Simulation summary

crystal; symmetry; method; remark; ΔE_mix vs. R-3 K₃InCl₆ and R-3 Cs₃InCl₆ [meV atom⁻¹]
Cs₂KInCl₆; R-3; HSE06; doubtful: the cell and its end members may not have kept one structure; -20.96